Computed values

## gaseous Fe(C2Me2)(CO)3, name: (2-butyne)tricarbonyliron
ωB97X-D3(BJ) results
shortest Fe-C distance (center to ligand): 1.769 Å
longest Fe-C distance (center to ligand): 1.854 Å
smallest C-Fe-C angle: 94 degrees
largest C-Fe-C angle: 108 degrees
smallest C-Fe-C2Me2 angle: 117 degrees
largest C-Fe-C2Me2 angle: 119 degrees

## Mo(NH2)Cl* + H* → Mo(NH2)* + HCl* on the Mo/N-terminated β-Mo2N(001) surface
harmonic transition-state theory on rev-vdW-DF2 results
remark: this method missed its lab check on barriers; the program warned about an electronic state; the saddle is only one stage's, and another may be higher; DFT didn't follow the whole path
log10 of the forward rate constant in s⁻¹ (200 °C, per site at unit coverages): -17.8
log10 of the forward rate constant in s⁻¹ (300 °C, per site at unit coverages): -12.3
log10 of the forward rate constant in s⁻¹ (400 °C, per site at unit coverages): -8.4

## W in place of Hf at the 180° domain wall on (010) in polar orthorhombic (Pca21) HfO2, with the tetragonal pattern reversed and the polar layers in register, which is locally Pbca, charge +2, defect at (0, 0, 0) of the non-polar parent's cell, one defect per 53 Å² of wall
r2SCAN on r2SCAN+rVV10 geometries results
remark: not checked against measurements; uncorrected for its images' field, which can attract the wall
binding energy to the wall (positive if they attract): -0.010 eV
size of its energy difference between the two domains: 0.001 eV

## aqueous half-reaction [Fe(OH)4]⁻ + H⁺ + e⁻ ⇌ [Fe(OH)3(H2O)]⁻
ωB97M-V/SMD//B3LYP-D4 with 12 explicit outer waters results
remark: the method's mean absolute error on like measurements is 0.19 V
standard reduction potential vs SHE: 0.40 V

## aqueous Si–Ge oxidation reaction between H2O2 and the SiH3–GeH3 molecular cluster model of SiGe, multistep oxidation in 1 M etchant with 3 extra explicit solvent waters
ωB97M-V/SMD//B3LYP-D4 results
remark: this method missed its lab check
electronic energy of the reactant complex relative to the separated reactants: -17.5 kJ/mol
electronic energy of the first transition state relative to the separated reactants (Si-O forms and 2 H transfers): 57.4 kJ/mol
electronic energy of the intermediate relative to the separated reactants (adduct): 56.4 kJ/mol
electronic energy of the second transition state relative to the separated reactants (Ge-O forms, Si-Ge breaks, O-O breaks and H transfer): 90.8 kJ/mol
electronic energy of the product complex relative to the separated reactants: -458.5 kJ/mol

## bare C54-TiSi2(001), 3-hexyne adsorbed, 1.57 nm² cell
transition-state theory on rev-vdW-DF2//r2SCAN+rVV10 results
remark: not checked against measurements; the adsorbed molecule has a nearly broken bond; the slab has a lower form
Arrhenius activation energy of molecular desorption (250 °C): 2.80 eV
log10 of the rate constant of molecular desorption in s⁻¹ (150 °C): -13.4
log10 of the rate constant of molecular desorption in s⁻¹ (250 °C): -7.0
log10 of the rate constant of molecular desorption in s⁻¹ (350 °C): -2.7
log10 of the rate constant of molecular desorption in s⁻¹ (450 °C): 0.4

## CH2CHCH2 adsorbed on Ni-terminated δ-Ni2Si(100) (axes b < a < c), cell cross-section 1.05 nm^2
rev-vdW-DF2 results
work function (6.7 per nm²): 4.17 eV
mean Bader charge per adsorbate (6.7 per nm²): -0.39 e

## amorphous InGaZnO4 (cooled at 3 K/ps), O atom (bonded to 1 In and 3 Zn; 2.66 Å from the defect) at interstitial H (charge -1; as H on metal; nearest metals Zn at 1.6 Å, Zn at 1.8 Å, Ga at 2.8 Å, Ga at 3.0 Å and In at 3.1 Å)
HSE06 on r2SCAN geometries results
remark: such values missed their lab check; a learned potential made the glass; usually not the lowest form at this charge
quadrupole coupling C_Q of ¹⁷O: -3.13 MHz

## dissociation of adsorbed C2H2 into adsorbed CHC and H on CH3C-precovered Rh(111) (4.0 CH3C per nm²), cell cross-section 1.01 nm^2
rev-vdW-DF2 results
remark: this method missed its lab check on clean surfaces' barriers
activation barrier from the adsorbed reactant: 0.99 eV
reverse activation barrier from the separately adsorbed products: 0.72 eV
energy of the transition state less that on the clean surface, both relative to the gas: 0.16 eV

## monoclinic (P21/c) HfO2 with Y on 12.5% of the cation sites, Ce on 6.25% of the cation sites and compensating vacancies on 3.12% of the O sites, stress-free, one quasi-random Hf26Y4Ce2O62 cell
DFT (LDA) results
remark: not checked against measurements
mean optical permittivity: 4.97

## ALD surface step BH3* + Br* → BH2* + HBr* on Mo(110) with 6.2 nm⁻² of preadsorbed Br, cell cross-section 1.12 nm^2
harmonic transition-state theory on rev-vdW-DF2 results
remark: this method missed its lab check on clean surfaces' barriers; the barrier may be too high, as the path starts above the reactants' lowest state
log10 of the forward rate constant in s⁻¹ (200 °C, per site at unit coverages): -13.2
log10 of the forward rate constant in s⁻¹ (300 °C, per site at unit coverages): -8.5
log10 of the forward rate constant in s⁻¹ (400 °C, per site at unit coverages): -5.1
log10 of the backward rate constant in s⁻¹ (300 °C, per site at unit coverages): 6.9

## ceria (CeO2) in Fm-3m, Zn dopant on a Ce site
DD-RSH-CAM results
remark: r2SCAN misplaces the host's 4f levels
transition level above valence band (+1/0): 1.92 eV
transition level below conduction band (+1/0): 3.21 eV
transition level above valence band (0/-2): 2.17 eV
transition level below conduction band (0/-2): 2.97 eV

## Mn–Ru pair (neutral atoms, isolated), lowest electronic state found, relative to the separated-atom limit
scalar-relativistic MP2 results
remark: not checked against measurements
interaction energy (0.8 Å apart): 295.9 eV
interaction energy (0.9 Å apart): 170.0 eV
interaction energy (1 Å apart): 98.64 eV
interaction energy (1.1 Å apart): 55.96 eV
interaction energy (1.6 Å apart): 2.957 eV
interaction energy (1.8 Å apart): 1.031 eV

## gas-phase reaction GaH2I → GaHI + H
PBE0-D3(BJ) results
Ga-H distance to the leaving ligand in the reactant: 1.543 Å
total Wiberg-Mayer bond order to the leaving ligand: 0.92
relaxed force constant of the bond that breaks: 238 N/m
Bader charge on the leaving ligand in the reactant: -0.35 e
electronic dissociation energy to unrelaxed fragments: 324 kJ/mol

## gas-phase ion-pair formation e⁻ + B(allyl)Me2 → B(allyl)Me⁺ + CH3⁻ + e⁻
ωB97M-V//ωB97X-D3(BJ) results
remark: not checked against measurements
thermochemical threshold energy at 0 K: 10.24 eV

## ScF3(100) (5-fold-coordinated site), top Sc atom (originally bonded to 5 F) carrying 3 OCH3 (the surface has 3 F fewer), 1.62 nm^2 surface supercell
r2SCAN+rVV10 results
remark: a state may be metastable
Bader charge of the Sc atom: 2.21 e
total Bader charge of the ligands: -1.99 e
outward displacement of the Sc atom: 0.02 Å
length of the Sc atom's shortest bond to the surface: 2.00 Å
number of the Sc atom's remaining bonds to the surface: 3